Y3Ag3SnSe8 in R-3m was studied in r2SCAN+rVV10, where its formation enthalpy equals -1.18 eV atom⁻¹.
Sr2NiRh3Ga4 in P-4m2 was studied in r²SCAN, where its minimum nickel–gallium bond distance d_min equals 2.47 angstrom, its minimum rhodium–gallium bond distance d_min equals 2.47 angstrom and its minimum strontium–gallium bond distance d_min equals 3.27 angstrom.
TiNi4Pt in F-43m was studied in r²SCAN, where its volume-normalised absorption cross-section of a small spherical particle in water over 400–700 nm equals 10 μm²/μm³ and its volume-normalised absorption cross-section of a small spherical particle in water over 700–1350 nm equals 3.3 μm²/μm³.
double perovskite Cs2KBiF6 was studied in r²SCAN, where its Bi 6p electron count per atom (filled states) equals 1.0, its band center ε_6p − E_VBM of occupied Bi states equals -3.93 eV, its F 2p electron count per atom (filled states) equals 5.7 and its band center ε_2p − E_VBM of occupied F states equals -2.62 eV.